First-principles data

Crystal, Space group, Theory, Result
Au4Ta, "I4/m, no. 87", DFT (PBEsol), C33 234.8 GPa; C44 35.78 GPa; Voigt-Reuss-Hill Poisson ratio ν_VRH 0.426; longitudinal wave speed cL in a polycrystal 3.544 km s⁻¹; shear sound speed (polycrystalline) 1.269 km s⁻¹; elastic-constant Debye temperature TD 167.2 K
MoTiN, "P4/nmm, no. 129", hybrid DFT (HSE06), C33 517.3 GPa; C44 125.0 GPa; Voigt-Reuss-Hill Poisson ratio ν_VRH 0.269; longitudinal wave speed cL in a polycrystal 7.957 km s⁻¹; shear sound speed (polycrystalline) 4.476 km s⁻¹; elastic-constant Debye temperature TD 655.4 K
HfNa2TeO6, "R-3, no. 148", CAM-B3LYP+SOC, C33 260.8 GPa; C44 75.37 GPa; Voigt-Reuss-Hill Poisson ratio ν_VRH 0.260; longitudinal wave speed cL in a polycrystal 6.556 km s⁻¹; shear sound speed (polycrystalline) 3.732 km s⁻¹; elastic-constant Debye temperature TD 542.4 K
Pb2ZnSnTe4, R-3m, DFT-LDA, C33 75.76 GPa; C44 21.95 GPa; Voigt-Reuss-Hill Poisson ratio ν_VRH 0.368; longitudinal wave speed cL in a polycrystal 3.023 km s⁻¹; shear sound speed (polycrystalline) 1.383 km s⁻¹; elastic-constant Debye temperature TD 151.0 K
Sc4AgAl3, I4/mmm, hybrid DFT (HSE06), C33 91.62 GPa; C44 83.44 GPa; Voigt-Reuss-Hill Poisson ratio ν_VRH 0.299; longitudinal wave speed cL in a polycrystal 5.858 km s⁻¹; shear sound speed (polycrystalline) 3.139 km s⁻¹; elastic-constant Debye temperature TD 386.6 K
TlHI2, I4/mcm, DFT (PBEsol), C33 16.15 GPa; C44 5.94 GPa; ω_max(Γ) of the simulation cell 850.0 1/cm; Voigt-Reuss-Hill Poisson ratio ν_VRH 0.315; longitudinal wave speed cL in a polycrystal 2.044 km s⁻¹; shear sound speed (polycrystalline) 1.063 km s⁻¹
PtRu3Lu2, "R-3m, no. 166", DFT (r2SCAN), C33 302.4 GPa; C44 83.67 GPa; Voigt-Reuss-Hill Poisson ratio ν_VRH 0.335; longitudinal wave speed cL in a polycrystal 4.589 km s⁻¹; shear sound speed (polycrystalline) 2.284 km s⁻¹; elastic-constant Debye temperature TD 295.3 K
PbSnHf4As6, "I-42m, no. 121", DFT (r2SCAN), C33 197.1 GPa; C44 24.05 GPa; Voigt-Reuss-Hill Poisson ratio ν_VRH 0.322; longitudinal wave speed cL in a polycrystal 4.069 km s⁻¹; shear sound speed (polycrystalline) 2.085 km s⁻¹; elastic-constant Debye temperature TD 254.2 K